{"compound": "trigonal ZnS (zinc(II) sulfide)", "space_group": "P3m1, #156", "method": "DFT-r2SCAN", "remark": "signs depend on the cell's orientation", "piezoelectric strain coefficient (d15) [pC/N]": -3.0, "piezoelectric strain coefficient (d22) [pC/N]": 0.0, "piezoelectric strain coefficient (d31) [pC/N]": -1.0, "piezoelectric strain coefficient (d33) [pC/N]": 1.7}
{"compound": "monoclinic GaF2", "space_group": "C2/c, #15", "system": "p-type carriers", "method": "HSE06 + SOC", "Seebeck coefficient at 600 K (doping 1e+18 per cm³) [μV/K]": 682, "Seebeck coefficient at 600 K (doping 1e+19 per cm³) [μV/K]": 483, "Seebeck coefficient at 600 K (doping 1e+20 per cm³) [μV/K]": 287, "Seebeck coefficient at 600 K (doping 1e+21 per cm³) [μV/K]": 104}
{"compound": "orthorhombic Bi3Ba2", "space_group": "Immm, #71", "method": "PBEsol + SOC", "phonon-limited resistivity at 300 K [μΩ cm]": 82}
{"compound": "2H-MoS2", "space_group": "P63/mmc", "system": "at 600 K", "method": "r²SCAN+rVV10", "median speed (heat carriers along the best direction) [km/s]": 3.3, "median lifetime (heat carriers along the best direction) [ps]": 14}
{"compound": "tetragonal GaZn2CuTe4", "space_group": "I-42m, #121", "system": "300 K", "method": "r²SCAN+rVV10", "frequency below which heat is carried in 100 nm grains (50%) [cm-1]": 50, "frequency below which heat is carried in 100 nm grains (90%) [cm-1]": 94}
{"compound": "rhombohedral Cd4TeS3", "space_group": "R3m, #160", "system": "300 K", "method": "r²SCAN+rVV10", "lattice thermal conductivity (a) [W/(m K)]": 4.2, "lattice thermal conductivity (b) [W/(m K)]": 4.2, "lattice thermal conductivity (c) [W/(m K)]": 2.7}
{"compound": "orthorhombic ScCuBi2S5", "space_group": "Cmc2_1, #36", "method": "DFT-r2SCAN", "nearest neighbours (Cu–S) [Å]": 2.27, "nearest neighbours (Sc–S) [Å]": 2.56, "nearest neighbours (Bi–S) [Å]": 2.59}
{"compound": "eta-Zn2Mg", "space_group": "P6_3/mmc, #194", "method": "DFT-r2SCAN", "mean on site force constant (Mg) [N/m]": 57, "mean on site force constant (Zn) [N/m]": 83}
{"compound": "cubic pyrochlore bismuth pyrotitanate", "system": "mobile electrons", "method": "HSE06 + SOC", "highest power factor over relaxation time (300 K) [×10¹⁰ W/(m K² s)]": 16, "highest power factor over relaxation time (600 K) [×10¹⁰ W/(m K² s)]": 26, "highest power factor over relaxation time (900 K) [×10¹⁰ W/(m K² s)]": 32}
{"compound": "rhombohedral NaBO2 (sodium metaborate)", "space_group": "R-3c, #167", "method": "DFT-r2SCAN", "formation energy [eV per atom]": -2.4, "measured": "formation enthalpy -977 kJ/mol (298 K)"}
{"compound": "Ba4Sb2O", "space_group": "I4mm", "method": "r²SCAN and r²SCAN+rVV10", "largest Pockels coefficient [pm/V]": 5.36, "largest n3r [pm/V]": 113, "largest n3r over the permittivity along the field [pm/V]": 6.21}
{"compound": "monoclinic InMg2AgSe4", "space_group": "Cm, #8", "system": "mobile electrons", "method": "r²SCAN + SOC", "remark": "The undoped crystal's own electrons and holes change the coefficient by 10 μV/K or more up to 10¹⁸ per cm³ at 900 K, and the second set's often at heavier doping and lower temperature too. Those values hang on the gap, and on giving electrons and holes the same relaxation time. r2SCAN usually makes a gap too narrow. HSE06 gives these bands a gap of 1.15 eV", "Seebeck coefficient at 600 K (doping 1e+18 per cm³) [μV/K]": -349, "Seebeck coefficient at 600 K (doping 1e+19 per cm³) [μV/K]": -171, "Seebeck coefficient at 600 K (doping 1e+20 per cm³) [μV/K]": -58}
{"compound": "melilite-type FeBa2Ge2O7", "method": "r²SCAN+U", "nearest neighbours (Ge–O) [Å]": 1.73, "nearest neighbours (Fe–O) [Å]": 2.00, "nearest neighbours (Ba–O) [Å]": 2.70}
{"compound": "orthorhombic Al4CaBaO8", "space_group": "Imm2, #44", "system": "300 K", "method": "DFT-r2SCAN", "cubic forces at classical thermal displacements percent of harmonic": 15, "four phonon percent of heat carrying phonons scattering": 8, "tunnelling percent of conductivity": 9}
{"compound": "triclinic FeZnP2O7", "space_group": "P-1, #2", "system": "600 K", "method": "r²SCAN+U", "frequency below which heat is carried (50%) [cm-1]": 81, "frequency below which heat is carried (90%) [cm-1]": 416}
{"compound": "rhombohedral Ba6SrZrB6O18", "space_group": "R-3, #148", "system": "p-type carriers", "method": "HSE06 + SOC", "remark": "The holes are so heavy that they may hop rather than move in bands, which the calculation assumes", "Seebeck coefficient at 600 K (doping 1e+18 per cm³) [μV/K]": 793, "Seebeck coefficient at 600 K (doping 1e+19 per cm³) [μV/K]": 595, "Seebeck coefficient at 600 K (doping 1e+20 per cm³) [μV/K]": 396, "Seebeck coefficient at 600 K (doping 1e+21 per cm³) [μV/K]": 196}
{"compound": "rhombohedral BiLaO3", "space_group": "R-3, #148", "system": "mobile electrons", "method": "HSE06 + SOC", "highest power factor over relaxation time (300 K) [×10¹⁰ W/(m K² s)]": 11, "highest power factor over relaxation time (600 K) [×10¹⁰ W/(m K² s)]": 25, "highest power factor over relaxation time (900 K) [×10¹⁰ W/(m K² s)]": 35}
{"compound": "monoclinic Co3Se4O10Cl2", "space_group": "C2/m, #12", "method": "r²SCAN+U", "mean on site force constant (Co) [N/m]": 139, "mean on site force constant (Se) [N/m]": 515, "mean on site force constant (Cl) [N/m]": 80, "mean on site force constant (O) [N/m]": 226}
{"compound": "rhombohedral Pt3Sr2O8", "space_group": "R-3m, #166", "method": "DFT-r2SCAN", "hole Frohlich coupling": 2.01, "hole polaron binding [meV]": 111, "hole polaron mass [m_e]": 3.2, "mean longitudinal polar phonon [meV]": 53}
{"compound": "orthorhombic NaAuO2 (sodium aurate)", "space_group": "Cmcm, #63", "system": "p-type carriers", "method": "r²SCAN + SOC", "Seebeck coefficient at 600 K (doping 1e+18 per cm³) [μV/K]": 759, "Seebeck coefficient at 600 K (doping 1e+19 per cm³) [μV/K]": 561, "Seebeck coefficient at 600 K (doping 1e+20 per cm³) [μV/K]": 365, "Seebeck coefficient at 600 K (doping 1e+21 per cm³) [μV/K]": 186}
{"compound": "triclinic VSrO3", "space_group": "P-1, #2", "method": "r²SCAN+U", "highest phonon frequency [cm-1]": 881, "highest longitudinal phonon frequency at gamma [cm-1]": 881, "mean phonon frequency [cm-1]": 346, "Debye temperature of the mean phonon frequency [K]": 664, "widest phonon gap [cm-1]": 50, "zero point energy [meV/atom]": 64.3}
{"compound": "tetragonal Bi2PtRuZr2", "space_group": "I-42d, #122", "method": "DFT-r2SCAN", "rms displacement at 298 K (Zr, c) [Å]": 0.068, "rms displacement at 298 K (Zr, perpendicular to c) [Å]": 0.068, "rms displacement at 298 K (Ru, c) [Å]": 0.066, "rms displacement at 298 K (Ru, perpendicular to c) [Å]": 0.067, "rms displacement at 298 K (Pt, c) [Å]": 0.070, "rms displacement at 298 K (Pt, perpendicular to c) [Å]": 0.069}
{"compound": "tetragonal Mg2BaSb2", "space_group": "I4/mmm, #139", "method": "r²SCAN+rVV10", "mean on site force constant (Ba) [N/m]": 31, "mean on site force constant (Mg) [N/m]": 76, "mean on site force constant (Sb) [N/m]": 85}
{"compound": "skutterudite iridium triarsenide", "system": "p-type carriers", "method": "HSE06 + SOC", "Seebeck coefficient at 600 K (doping 1e+18 per cm³) [μV/K]": 296, "Seebeck coefficient at 600 K (doping 1e+19 per cm³) [μV/K]": 129, "Seebeck coefficient at 600 K (doping 1e+20 per cm³) [μV/K]": 46}